Calculated properties

compound & system & theory & remark & net Pt deposition per ALD cycle at 200 °C [atoms/nm²] & net Si deposition per ALD cycle at 200 °C [atoms/nm²] & net Pt deposition per ALD cycle at 300 °C [atoms/nm²] & net Si deposition per ALD cycle at 300 °C [atoms/nm²] & net Pt deposition per ALD cycle at 400 °C [atoms/nm²] & net Si deposition per ALD cycle at 400 °C [atoms/nm²] \\
\hline
thermal ALD recipe for PtSi (pulse order: Pt(acetylacetonate)2, SiH3N(CH3)2) on PtSi(011) with Si surface termination (b < a < c cell) & doses: 10 Pa for 2 s then 100 Pa for 10 s, with 5 s purges, acac: acetylacetonate & a mean-field microkinetic model on r2SCAN+rVV10//rev-vdW-DF2 (worse than guessing on published processes) & this model missed its lab check; the model has no sink for the precursor's carbon, so any that stays limits growth; saturation is unsure, as dense layers rebuild the surface; no growth of PtSi, with solid SiO2 favoured; that may be false, as this functional puts deposition too far uphill & 0.00 & 0.00 & 0.00 & 0.00 & 0.00 & 0.00 \\